## titanium zinc nitride (Ti3Zn3N) in Fd-3m, Co at the Zn position (Co_Zn) (6-fold site), 1 of 12 replaced
DFT (r2SCAN) results
average DOS within approximately ±0.4 eV of the Fermi level: 0.691 states/eV per atom